Calculated properties

Q: What does PBEsol ΔSCF on r2SCAN+rVV10 geometries give for a Br atom (bonded to Hf; one of 4 alike) of intact adsorbed HfBr4 on β-Si3N4(0001) with 6.0 F and 6.0 NH per nm² (coverage 0.67 per nm²) (remark: not checked against measurements)?
A: The chemical shift ΔEb of the bromine 3d5/2 binding energy relative to bromine bonded to hafnium in HfBr4 vapour is -1.32 eV.